{"compound": "Ta6Nb2O13F11", "space_group": "C2/m, monoclinic", "method": "PBEsol", "V/N [Å3/atom]": 15.4}
{"compound": "K6MgBr6Cl2", "space_group": "Fm-3m, cubic", "method": "r2SCAN", "V/N [Å3/atom]": 35.4}
{"compound": "ordered K0.5Na0.5ZnAs", "space_group": "P-3m1, trigonal", "method": "r2SCAN+rVV10", "V/N [Å3/atom]": 23.3}
{"compound": "TaFe6Ge6", "space_group": "P6/mmm", "method": "r2SCAN", "V/N [Å3/atom]": 13.6}
{"compound": "K2Pd3Te4", "space_group": "P4/nmm, tetragonal", "method": "HSE06", "V/N [Å3/atom]": 35.7}
{"compound": "Ag2BeSiTeSe3", "space_group": "P1, triclinic", "method": "r2SCAN", "V/N [Å3/atom]": 23.7}
{"compound": "CaAsPO6", "space_group": "P-6c2, hexagonal", "method": "r2SCAN", "V/N [Å3/atom]": 10.8}
{"compound": "Sr2SiS4", "space_group": "Fddd", "method": "r2SCAN+rVV10", "V/N [Å3/atom]": 26.6}
{"compound": "CsHgP", "space_group": "Cmcm, orthorhombic", "method": "r2SCAN+rVV10", "V/N [Å3/atom]": 36.0}
{"compound": "Ca4NiO3", "space_group": "P4mm, tetragonal", "method": "LDA", "V/N [Å3/atom]": 14.4}
{"compound": "Ga4GeSb2Se", "space_group": "I-42m", "method": "r2SCAN+rVV10", "V/N [Å3/atom]": 26.0}
{"compound": "AgBi2I7", "space_group": "P-1, triclinic", "method": "r2SCAN+rVV10", "V/N [Å3/atom]": 40.5}
{"compound": "RbB4N4", "space_group": "P-6m2", "method": "r2SCAN", "V/N [Å3/atom]": 19.9}
{"compound": "Sr3InAs3", "space_group": "Pnma", "method": "r2SCAN+rVV10", "V/N [Å3/atom]": 29.2}
{"compound": "Cs5RbO", "space_group": "Immm, orthorhombic", "method": "r2SCAN+rVV10", "V/N [Å3/atom]": 74.3}
{"compound": "YBeTaO5", "space_group": "C2/c", "method": "r2SCANh", "V/N [Å3/atom]": 11.3}
{"compound": "Co3GeSi5", "space_group": "P3m1, trigonal", "method": "r2SCAN", "V/N [Å3/atom]": 12.8}
{"compound": "K4AuI3", "space_group": "Cmmm, orthorhombic", "method": "r2SCAN+rVV10", "V/N [Å3/atom]": 41.3}
{"compound": "ErNi2P2", "space_group": "I4/mmm, tetragonal", "method": "r2SCAN", "V/N [Å3/atom]": 13.6}
{"compound": "LiSrAlSb2", "space_group": "P3m1, trigonal", "method": "r2SCAN", "V/N [Å3/atom]": 28.1}
{"compound": "GeBr2Cl2", "space_group": "F-43m", "method": "r2SCAN+rVV10", "V/N [Å3/atom]": 32.1}
{"compound": "Nb5Se4", "space_group": "I4/m", "method": "r2SCAN", "V/N [Å3/atom]": 18.9}
{"compound": "MgAl2Te4", "space_group": "I-42m, tetragonal", "method": "r2SCAN+rVV10", "V/N [Å3/atom]": 31.9}
{"compound": "ZnAlGe5P3", "space_group": "Imm2, orthorhombic", "method": "r2SCAN", "V/N [Å3/atom]": 21.3}